Simulation summary

crystal	space group	method	average bond length from La to its 15 closest atoms [angstrom]	average bond length from Ca to its 15 closest atoms [angstrom]
monoclinic SnInLa2Ca2Ge4	P2/m, no. 10	DFT-r2SCAN	3.532	3.511